{"compound": "rupture of the Si–N linkage of Si(NH2)F2–NH2 (a molecular model of silicon nitride) by HF and H3O⁺ acting together in water", "system": "3 further explicit waters, etchant at 1 mol/L, its parts already together, associative path", "method": "PBE0-D3(BJ)/SMD//B3LYP-D4", "remark": "this method missed its lab check", "free energy of intermediate 5 (adduct) at 25 °C with respect to the separated reactants [kJ mol⁻¹]": -118.6, "G_rel of the 5th TS (Si-N bond scission, T = 25 °C, referenced to separated reactants) [kJ mol⁻¹]": -57.1, "ΔGPC relative to isolated reactants (T = 25 °C) [kJ mol⁻¹]": -139.8}